Computed values

We ran rev-vdW-DF2 on F transfer from adsorbed SiFI3 to the Mo/Si-terminated tetragonal MoSi2(110) surface to give SiI3* and F* (remark: the saddle has no imaginary mode on a rigid slab; it probably has a faster way to split; an earlier saddle may be higher) and found that its F-Si distance in the transition state (breaking bond) is 3.32 Å, its net Bader charge on the adsorbate in the transition state is -1.33 e and its zero-point correction to the forward barrier is -0.02 eV. We ran rev-vdW-DF2 on the reaction SiFI2* → SiI2* + F* on Si-terminated Mo5Si3(110) and found that its F-Si distance in the transition state (breaking bond) is 1.91 Å, its magnitude of the transition state's imaginary frequency (rigid slab) is 36 cm-1, its net Bader charge on the adsorbate in the transition state is -0.61 e and its zero-point correction to the forward barrier is -0.01 eV.